Within PBEsol on r²SCAN+rVV10 geometries, the rutile modification of TiO₂ ((110) film strained 50% of the way to the lattice of RhO2, space group Ima2, the ideal rutile cell's axes a ≤ b) (remark: this method missed its lab check) is found to have an ε∞ along a of 7.55, an ε∞ along b of 7.55 and a c-axis electronic dielectric constant of 8.82.

perovskite SrHfO3 with 1 Sr vacancy and 1 O vacancy in 8 formula units (lowest arrangement found, stress-free, space group Pm, pseudocubic axes a ≤ b ≤ c) was studied in DFT (LDA) (remark: the same calculation in PBEsol on the r2SCAN+rVV10 structure missed its lab check), where its ε∞ along a equals 4.33, its ε∞ along b equals 4.37 and its c-axis electronic dielectric constant equals 4.23.

an anatase cell of 8 TiO₂ units with 4 of its titanium atoms replaced by germanium (one SQS supercell relaxed to zero stress, P2221 symmetry, parent anatase axes, a ≤ b) was studied in DFT (LDA) (remark: the same calculation in PBEsol on the r2SCAN+rVV10 structure missed its lab check), where its ε∞ along a equals 5.28, its ε∞ along b equals 5.28 and its c-axis electronic dielectric constant equals 5.19.

Within DFT (PBEsol), the rutile modification of TiO₂ (C2 film, (100) orientation, epitaxially clamped to WO₂, axes of the rutile aristotype) (remark: the same calculation in PBEsol on the r2SCAN+rVV10 structure missed its lab check) is found to have an ε∞ along a of 6.36, an ε∞ along b of 6.76 and a c-axis electronic dielectric constant of 8.48.

Within DFT (LDA), the perovskite phase of CaTiO₃ ((001) film clamped to the lattice of SrRuO3, space group Pmn21, pseudocubic axes a ≤ b) (remark: the same calculation in PBEsol on the r2SCAN+rVV10 structure missed its lab check) is found to have an ε∞ along a of 5.83, an ε∞ along b of 5.83 and a c-axis electronic dielectric constant of 6.13.

Within DFT (LDA), rutile TiO2 ((111) film at -1% biaxial strain, space group C2/m, the ideal rutile cell's axes a ≤ b) (remark: the same calculation in PBEsol on the r2SCAN+rVV10 structure missed its lab check) is found to have an ε∞ along a of 7.50, an ε∞ along b of 7.50 and a c-axis electronic dielectric constant of 8.80.

Within PBEsol on r²SCAN+rVV10 geometries, rock-salt MgO with 4 Be for Mg in 16 formula units (one quasi-random cell, (001) film at 0% biaxial strain, space group P1, pseudocubic axes a ≤ b) (remark: this method missed its lab check) is found to have an ε∞ along a of 3.17, an ε∞ along b of 3.18 and a c-axis electronic dielectric constant of 3.17.

Within DFT (LDA), rutile TiO2 with 1 N for O and 1 interstitial H in 16 formula units (lowest arrangement found, stress-free, space group Cm, the ideal rutile cell's axes a ≤ b) (remark: the same calculation in PBEsol on the r2SCAN+rVV10 structure missed its lab check; the rutile cell can't hold a distortion that may lower it) is found to have an ε∞ along a of 7.43, an ε∞ along b of 7.50 and a c-axis electronic dielectric constant of 8.83.

rutile TiO₂ with 2 Ti replaced by Al and 1 oxygen vacancy in a supercell of 16 formula units ((101) epilayer commensurately strained on SnO₂, most stable atomic arrangement identified, sp. gr. P1, crystallographic axes of ideal rutile) was studied in DFT (LDA) (remark: the same calculation in PBEsol on the r2SCAN+rVV10 structure missed its lab check; the rutile cell can't hold a distortion that may lower it; for one orientation of the dopants), where its ε∞ along a equals 5.72, its ε∞ along b equals 5.71 and its c-axis electronic dielectric constant equals 7.24.

Within PBEsol on r²SCAN+rVV10 geometries, rutile TiO₂ with 2 Ti replaced by Al and 1 oxygen vacancy in a supercell of 16 formula units (lowest arrangement found, (001) film at 0% biaxial strain, space group Fmm2, the ideal rutile cell's axes a ≤ b) (remark: this method missed its lab check) is found to have an ε∞ along a of 6.22, an ε∞ along b of 6.22 and a c-axis electronic dielectric constant of 7.68.

Within DFT (LDA), an anatase cell of 8 TiO₂ units with 1 of its titanium atoms replaced by tellurium (space group P4̄2m, zero stress, ideal anatase axes with a ≤ b) (remark: the same calculation in PBEsol on the r2SCAN+rVV10 structure missed its lab check; the gap is narrow, which makes responses unsure) is found to have an ε∞ along a of 7.96, an ε∞ along b of 7.96 and a c-axis electronic dielectric constant of 7.06.

Within r²SCAN+rVV10, rutile TiO₂ with 2 Ti replaced by Al and 2 interstitial hydrogen in a supercell of 8 formula units (lowest-energy configuration found, relaxed to zero stress, space group P1, parent rutile axes with a ≤ b) (remark: not checked against measurements; from finite fields, so perhaps 2-3% low) is found to have an ε∞ along a of 4.97, an ε∞ along b of 5.07 and a c-axis electronic dielectric constant of 5.92.

Within PBEsol on r²SCAN+rVV10 geometries, the perovskite phase of KTaO₃ (stress-free, space group Pm-3m, pseudocubic axes a ≤ b ≤ c) (remark: this method missed its lab check) is found to have an ε∞ along a of 5.46, an ε∞ along b of 5.46 and a c-axis electronic dielectric constant of 5.46.

Within DFT (LDA), Y/F co-substituted anatase TiO₂ with 1 Y on the Ti sublattice and 1 F on the O sublattice per 8 f.u. (lowest in energy of the configurations sampled, Cm structure relaxed to zero stress, undistorted anatase axes a ≤ b) (remark: the same calculation in PBEsol on the r2SCAN+rVV10 structure missed its lab check; functionals give different space groups) is found to have an ε∞ along a of 5.77, an ε∞ along b of 6.26 and a c-axis electronic dielectric constant of 5.68.

Zn/F co-substituted anatase TiO₂ with 1 Zn on the Ti sublattice and 2 F on the O sublattice per 8 f.u. (lowest-energy configuration in the search, zero-stress geometry, symmetry P4̄2m, a ≤ b along the parent anatase axes) was studied in PBEsol on r²SCAN+rVV10 geometries (remark: this method missed its lab check), where its ε∞ along a equals 5.89, its ε∞ along b equals 5.89 and its c-axis electronic dielectric constant equals 5.83.

rutile TiO₂ codoped with 2 Sc_Ti and 2 Ta_Ti per 8 f.u. (lowest arrangement found, stress-free, space group Imma, the ideal rutile cell's axes a ≤ b) was studied in PBEsol on r²SCAN+rVV10 geometries (remark: this method missed its lab check), where its ε∞ along a equals 6.02, its ε∞ along b equals 6.02 and its c-axis electronic dielectric constant equals 7.00.